| crystal | symmetry | theory | formation energy [eV/atom] |
|---|---|---|---|
| hexagonal antiperovskite SbBa3N | P63/mmc | optB88-vdW | -1.21 |